Calculated properties

| Formula | Space group | Case | Theory | Result |
|---|---|---|---|---|
| Ga3AlP4 | Amm2 | at 1.5 GPa | PET-MAD-S 1.6+D3(BJ) (machine-learned potential) | V/N 20 Å^3/atom |
| SnGe2O6 | C222 | at 4 GPa | SevenNet-0 (machine-learned potential) | V/N 18 Å^3/atom |
| niobium oxide trichloride | P42/mnm | at 1.5 GPa | r²SCAN+D3(BJ) | theoretical band gap 2.7 eV |
| copper chromium diselenide | R-3m | - | DFT-PBE | E_form -0.3 eV per atom |
| Ta2Te3Se | P3m1 | - | optB88-vdW | E_form -0.4 eV per atom |
| antiperovskite Sc3SnC | - | - | DFT-PBE | density of electronic states g(E) within roughly 0.2 eV on either side of the Fermi level 0.506 states/eV per atom; arithmetic mean of the Voigt and Reuss shear moduli 81.57 GPa; E_Hill 193.1 GPa; elastic tensor component C11 222.5 GPa; elastic tensor component C12 41.44 GPa; elastic tensor component C44 76.10 GPa |
| CuH2 | P42/mnm | - | DFT-PBEsol | V/N 8 Å^3/atom |
| W2Se3S | - | 2D sheet, +1% biaxial strain in its plane | GFN1-xTB (tight binding) | me* 0.43 m_e |
| wurtzite boron monophosphide | P63mc | +0.5% biaxial strain in the (0001) plane | PET-OMat-S (machine-learned potential) | wavenumber of the lowest-lying optical phonon at the Brillouin zone centre (negative if imaginary) 217.4 cm⁻¹ |
| Pb2ZrSnO6 | R3m | - | SevenNet-l3i5 (machine-learned potential) | elastic tensor component C44 34.87 GPa |
| BaIn4Si3 | P4/mmm | +2.4% uniaxial strain along [100] | DFT-PBE | V/N 26 Å^3/atom |
| MgGeN2 | P3m1 | - | r²SCAN+D3(BJ) | E_form -0.5 eV per atom |